Ta$_2$MoIr [P4/mmm] | DFT-r2SCAN | reflectance (450 nm) 57 % | reflectance (550 nm) 63 % | reflectance (633 nm) 64 % | reflectance (650 nm) 62 %
Pd$_5$Cu$_2$Al [Pbam] | DFT-r2SCAN | reflectance (450 nm) 55 % | reflectance (550 nm) 58 % | reflectance (633 nm) 62 % | reflectance (650 nm) 63 %
Ti2Au6Zn [C2/m] | DFT-r2SCAN | reflectance (450 nm) 55 % | reflectance (550 nm) 49 % | reflectance (633 nm) 53 % | reflectance (650 nm) 53 %
Au$_6$ZnGa [P$\bar{1}$] | DFT-r2SCAN | reflectance (450 nm) 73 % | reflectance (550 nm) 79 % | reflectance (633 nm) 80 % | reflectance (650 nm) 80 %